Computed values

ilmenite lithium metaniobate, (10-11)-oriented surface, film 8.7 angstroms in thickness by SevenNet-0+D3(BJ) (machine-learned potential) → surface energy 0.97 J/m2
HfZrO4 (hafnium zirconate) (space group P-4m2, no. 115), neutral Zr-site vacancy (V_Zr), 24-atom simulation cell by DFT (PBE) → calculated widest gap near the Fermi level 3.272 eV, calculated gap between filled and empty levels 0.140 eV
Cu3VSe2S2 (space group Cmm2, no. 35) by PET-OMat-S (machine-learned potential) → energy of mixing from Cu3VSe4 and Cu3VS4 in the P-43m structure -2.883 meV/atom
Mg2Pt3O8 (space group R-3m, no. 166), (0001)-oriented surface, film 14.5 angstroms in thickness by SevenNet-l3i5 (machine-learned potential) → surface energy 0.55 J/m2
PtTe2 (space group P-3m1), Br substituting for Te, 1 in 18 by PET-OMAD-S (machine-learned potential) → substitution energy 0.31 eV
Ga4P2AsSb (space group R3m, no. 160), (11-20)-oriented surface, film 6.0 angstroms in thickness by DFT (PBEsol) → mean distance to the nearest neighbour 2.405 Å, distance between the film's outermost nuclei 4.957 Å, shortest distance between two atoms 2.319 Å
SnGeSe2, sheet by r2SCAN meta-GGA (remark: doubtful) → electron affinity 3.13 eV
Pb3STe2 (space group I4/mmm), (100) surface, 8.9 Å film by MACE-MPA-0 (machine-learned potential) → surface energy 0.14 J/m2